Calculated properties

scalar-relativistic Hartree-Fock gives an isolated pair of neutral P and Ca atoms (lowest electronic state found, relative to the separate atoms) (remark: not checked against measurements) an interaction energy ΔE_int at 1.6 Å of 9.843 eV, an interaction energy ΔE_int at 1.8 Å of 5.394 eV, an interaction energy ΔE_int at 2 Å of 2.804 eV and an interaction energy ΔE_int at 2.2 Å of 0.949 eV.
scalar-relativistic r²SCAN predicts that the isolated neutral N–Sn diatomic system (lowest electronic state found, relative to the separate atoms) (remark: not checked against measurements) has an interaction energy ΔE_int at 1 Å of 57.79 eV, an interaction energy ΔE_int at 1.1 Å of 35.47 eV, an interaction energy ΔE_int at 1.2 Å of 20.67 eV, an interaction energy ΔE_int at 1.3 Å of 10.99 eV, an interaction energy ΔE_int at 1.4 Å of 4.845 eV and an interaction energy ΔE_int at 1.5 Å of 1.088 eV.
scalar-relativistic Hartree-Fock gives the isolated neutral Li–Re diatomic system (lowest electronic state found, relative to the separate atoms) (remark: not checked against measurements) an interaction energy ΔE_int at 0.4 Å of 707.9 eV, an interaction energy ΔE_int at 0.45 Å of 508.7 eV, an interaction energy ΔE_int at 0.5 Å of 372.5 eV and an interaction energy ΔE_int at 0.6 Å of 211.0 eV.
scalar-relativistic CCSD(T) gives the isolated neutral O–Zr diatomic system (lowest electronic state found, relative to the separate atoms) (remark: not checked against measurements; less sure, as one determinant describes the pair poorly) an interaction energy ΔE_int at 0.7 Å of 218.9 eV.
scalar-relativistic LDA gives the isolated neutral Y–Tl diatomic system (lowest electronic state found, relative to the separate atoms) (remark: not checked against measurements; lacks spin-orbit coupling, which matters here) an interaction energy ΔE_int at 1.1 Å of 176.8 eV, an interaction energy ΔE_int at 1.2 Å of 117.0 eV, an interaction energy ΔE_int at 1.3 Å of 78.59 eV, an interaction energy ΔE_int at 1.4 Å of 53.28 eV, an interaction energy ΔE_int at 1.5 Å of 36.24 eV and an interaction energy ΔE_int at 1.6 Å of 24.57 eV.
scalar-relativistic LDA gives the isolated neutral Ru–Os diatomic system (lowest electronic state found, relative to the separate atoms) (remark: not checked against measurements) an interaction energy ΔE_int at 0.4 Å of 7561.6 eV, an interaction energy ΔE_int at 0.45 Å of 5244.2 eV, an interaction energy ΔE_int at 0.5 Å of 3703.7 eV, an interaction energy ΔE_int at 0.6 Å of 1991.4 eV, an interaction energy ΔE_int at 0.7 Å of 1138.3 eV and an interaction energy ΔE_int at 0.8 Å of 660.6 eV.
scalar-relativistic ωB97M-V predicts that an isolated pair of neutral Cd and Hf atoms (lowest electronic state found, relative to the separate atoms) (remark: not checked against measurements) has an interaction energy ΔE_int at 0.4 Å of 7750.9 eV, an interaction energy ΔE_int at 0.45 Å of 5350.0 eV, an interaction energy ΔE_int at 0.5 Å of 3772.2 eV, an interaction energy ΔE_int at 0.6 Å of 2028.1 eV, an interaction energy ΔE_int at 0.7 Å of 1159.0 eV and an interaction energy ΔE_int at 0.8 Å of 677.9 eV.
scalar-relativistic MP2 predicts that a homonuclear pair of neutral gold atoms in isolation (lowest electronic state found, relative to the separate atoms) (remark: not checked against measurements) has an interaction energy ΔE_int at 1.4 Å of 62.02 eV, an interaction energy ΔE_int at 1.5 Å of 39.02 eV, an interaction energy ΔE_int at 1.6 Å of 23.97 eV, an interaction energy ΔE_int at 1.8 Å of 7.676 eV, an interaction energy ΔE_int at 2 Å of 0.812 eV and an interaction energy ΔE_int at 2.2 Å of -1.773 eV.